DFT results

HSE06 on r2SCAN geometries gives a Zn atom (bonded to 4 O; 3.07 Å from the defect) at interstitial H (charge +1; as a hydroxyl; nearest metals Zn at 2.5 Å, Zn at 2.6 Å, Zn at 2.6 Å, Zn at 2.7 Å and Zn at 2.9 Å) in amorphous In-Zn oxide (In:Zn = 1:2) (remark: such values missed their lab check; a learned potential made the glass) a ⁶⁷Zn quadrupolar coupling constant C_Q of 14.2 MHz. LAK on r2SCAN geometries predicts that a Zn atom (bonded to 4 O at 1.96 to 2.07 Å) (the higher in coupling of 2 such) in a-In–Ga–Zn–O with cation ratio In:Ga:Zn = 1:3:6 (non-defective cell, melt-quench realization 8) (remark: such values missed their lab check; a learned potential made the glass) has a ⁶⁷Zn quadrupolar coupling constant C_Q of 16.4 MHz.